* (010) Pb2FeBiO6 surface (C2/m, #12), thickness t = 11.3 Å: LDA (remark: not the ground state) net magnetic moment 0.3 μB/atom
* TiCo2 (Pnma, #62): v2-sregTM net magnetic moment 0.3 μB/atom
* (11-20) Li2UN2 surface (P-3m1, #164), thickness t = 3.4 Å: HSE06 net magnetic moment 0.4 μB/atom
* (100) Ba2CoB2O6 surface (C2/m, #12), thickness t = 4.2 Å: PBEsol (remark: not the ground state) net magnetic moment 0.3 μB/atom
* (100) Cs4RuO4 surface (I4/m, #87), thickness t = 12.8 Å: r²SCAN (remark: not the ground state) net magnetic moment 0.2 μB/atom
* FeNiSe4 (C2/m), sheet, 2 layers: rVV10 net magnetic moment 0.3 μB/atom
* Zn2Al3MnS8 (R-3m, #166): r²SCAN net magnetic moment 0.3 μB/atom
* (101) ScCr2Ga4 surface (I4/mmm, #139), thickness t = 11.8 Å: PBEsol (remark: doubtful) net magnetic moment 0.0 μB/atom
* (110) Fe5Sn surface (C2/m, #12), thickness t = 14.2 Å: r²SCAN net magnetic moment 2.3 μB/atom
* V2CdCl6 (C2/m, #12), ultrathin sheet, 2L: rVV10 (remark: not the ground state) net magnetic moment 0.7 μB/atom
* (101) CaCoSb2 surface (P4/nmm, #129), thickness t = 7.8 Å: r²SCAN net magnetic moment 0.6 μB/atom
* (100) V2AgO6 surface (P-1, #2), thickness t = 6.9 Å: HSE06 (remark: doubtful) net magnetic moment 0.1 μB/atom